DFT results

We ran r²SCAN+rVV10 on monoclinic C7H4Cl4FGaO (P21/m) and found that its electron density of states mass is 3.5 m_e, its effective density of conduction states at 300 K is 1.7e+20 per cm³, its distance to the next conduction band is 0.09 eV, its hole mass is 4.6 m_e, its hole density of states mass is 5.7 m_e and its effective density of valence states at 300 K is 3.4e+20 per cm³.
We ran DFT-r2SCAN on orthorhombic LiZn(CO3)(OH) (Pmn21) and found that its electron density of states mass is 0.57 m_e, its effective density of conduction states at 300 K is 1.1e+19 per cm³, its distance to the next conduction band is 0.98 eV, its hole mass is 2.7 m_e, its hole density of states mass is 11 m_e and its effective density of valence states at 300 K is 9.3e+20 per cm³.
We ran r²SCAN+U on rhombohedral La2MgVO6 (R-3) and found that its electron density of states mass is 8.7 m_e, its effective density of conduction states at 300 K is 6.5e+20 per cm³, its distance to the next conduction band of its spin is 0.00 eV, its distance to the conduction bottom of the other spin is 0.70 eV, its hole mass is 13 m_e and its hole density of states mass is 15 m_e.
When hexagonal NaSrAs (P-62m) is calculated with r²SCAN+rVV10, the electron density of states mass is 0.17 m_e, the effective density of conduction states at 300 K is 1.7e+18 per cm³, the distance to the next conduction band is 0.27 eV, the hole mass is 0.50 m_e, the hole density of states mass is 0.72 m_e and the effective density of valence states at 300 K is 1.5e+19 per cm³.
When RbNaCd3O4 (Cm) is calculated with DFT-r2SCAN, the electron density of states mass is 0.25 m_e, the effective density of conduction states at 300 K is 3.2e+18 per cm³, the distance to the next conduction band is 3.69 eV, the hole mass is 2.7 m_e, the hole density of states mass is 4.2 m_e and the effective density of valence states at 300 K is 2.1e+20 per cm³.
We ran r²SCAN+U on Ba2Co(BO3)2 (C2/m) and found that its electron density of states mass is 19 m_e, its effective density of conduction states at 300 K is 2.1e+21 per cm³, its distance to the next conduction band of its spin is 0.04 eV, its hole mass is 17 m_e, its hole density of states mass is 13 m_e and its effective density of valence states at 300 K is 1.2e+21 per cm³.
We ran r²SCAN+rVV10 on monoclinic C3H4CdIN3S (P21/c) and found that its electron density of states mass is 4.7 m_e, its effective density of conduction states at 300 K is 2.6e+20 per cm³, its distance to the next conduction band is 0.00 eV, its hole mass is 3.6 m_e, its hole density of states mass is 4.7 m_e and its effective density of valence states at 300 K is 2.5e+20 per cm³.
We ran DFT-r2SCAN on TlAgSO4 (P63) and found that its electron density of states mass is 2.0 m_e, its effective density of conduction states at 300 K is 7.2e+19 per cm³, its distance to the next conduction band is 0.83 eV, its hole mass is 3.9 m_e, its hole density of states mass is 14 m_e and its effective density of valence states at 300 K is 1.4e+21 per cm³.